α-quartz GeO2 [P3121], Al on Ge's site next to Al on Ge's site, charge -1, spin 1/2, about C1 symmetry, nucleus: Ge with 4 O at 1.71 to 1.76 Å, 3.97 Å from the atom with the most spin | HSE06 (remark: the isotropic part lacks core polarization) | smallest-magnitude principal value of the ⁷³Ge hyperfine tensor: 1.12 MHz | intermediate-magnitude principal value of the ⁷³Ge hyperfine tensor: 1.32 MHz | germanium-73 hyperfine interaction along the principal axis of strongest coupling: 1.39 MHz